{"formula": "Sr-Ni-Sn compound SrNiSn3", "sg": "I4mm", "case": "substitutional Ca on the Sr site, substituted fraction x = 1/5", "xc": "r2SCAN+SOC", "remark": "doubtful: it includes the strain energy of another functional's geometry", "substitution energy [eV]": 0.40}